When Sc2VAlN [P4/mmm] is calculated with GGA-PBEsol, the Drude plasma energy (along c) is 3.244 eV, the resistivity times mean free path, ρλ (mean over directions) is 17.36 10⁻¹⁶ Ω m², the resistivity times mean free path, ρλ (in the basal plane) is 19.45 10⁻¹⁶ Ω m², the resistivity times mean free path, ρλ (along c) is 14.30 10⁻¹⁶ Ω m², the Poisson's ratio (Hill average) is 0.222 and the longitudinal speed of sound in a polycrystal is 8.029 km/s.
We ran HSE on orthorhombic BiMoN3 [No. 63] (-2% (001) biaxial strain) and found that its lattice constant a is 3.434 Å, its lattice constant b is 13.19 Å, its lattice constant c is 6.205 Å, its density is 8.200 g/cm³, its mean distance to the nearest neighbour is 1.912 Å and its shortest distance from Mo to its first shell of neighbours is 1.791 Å.
We ran r²SCAN on trigonal Ga3AlAs2Sb2 [No. 156] (-2% (11-20) biaxial strain) and found that its volume is 25.1 Å³ per atom.
We ran GGA-PBEsol on Th2P2Se [P-3m1] and found that its formation energy is -1.32 eV per atom.
We ran r2SCAN+rVV10 on monoclinic TaNb2N [No. 12] and found that its volume is 14.8 Å³ per atom.
When tetragonal RhAl2In [No. 119] is calculated with vdW-DF2, the formation energy is -0.12 eV per atom.
We ran GGA-PBEsol on triclinic HfTaRh2 [No. 2] and found that its volume is 16.6 Å³ per atom.
We ran r2SCAN+D3(BJ) on monoclinic Sr2LaTaO6 [No. 12] and found that its calculated band gap is 4.16 eV.
We ran DFT-LDA on tetragonal BaMgZrSe4 [No. 125] and found that its calculated band gap is 2.30 eV.
We ran GGA-PBEsol on tetragonal CaHf2Ir2 [No. 139] and found that its volume is 21.5 Å³ per atom.
We ran TM on SrLa3Al8 [P3m1] and found that its formation energy is -0.42 eV per atom.
We ran AM05 on Ba3FeBi2O9 [P-3m1] (+6.75% shear strain between [11-20] and [1-100]) and found that its density of states within about 0.4 eV of the Fermi level is 0.148 states/eV per atom, its spin polarisation near the Fermi level is -2.22 % and its largest spin moment on one atom is 3.496 μB.